[DFT (r2SCAN)] Y2SiMoO8 (I-4) (remark: without LO-TO splitting): highest-frequency Γ mode without LO–TO splitting = 896 cm⁻¹
[DFT (r2SCAN)] tetragonal LuCo2Ge2 (I4/mmm) (remark: without LO-TO splitting): highest-frequency Γ mode without LO–TO splitting = 316 cm⁻¹
[AM05] InSbO3 (R3m) (remark: without LO-TO splitting): highest-frequency Γ mode without LO–TO splitting = 656 cm⁻¹
[DFT-PBEsol] hexagonal YPd2Al3 (P6/mmm) (remark: without LO-TO splitting): highest-frequency Γ mode without LO–TO splitting = 462 cm⁻¹
[r2SCAN+D3(BJ)] MoW2N6 (C222), at 0.5 GPa (remark: without LO-TO splitting): highest-frequency Γ mode without LO–TO splitting = 1203 cm⁻¹
[DFT (r2SCAN)] pyrite-type GeN2, at 10 GPa (remark: without LO-TO splitting): highest-frequency Γ mode without LO–TO splitting = 1019 cm⁻¹
[DFT-PBEsol] monoclinic CuAlGaS3Br (Cm) (remark: without LO-TO splitting): highest-frequency Γ mode without LO–TO splitting = 449 cm⁻¹
[DFT-PBEsol] rhombohedral In7N3Sb4 (R3), at 2 GPa (remark: without LO-TO splitting): highest-frequency Γ mode without LO–TO splitting = 503 cm⁻¹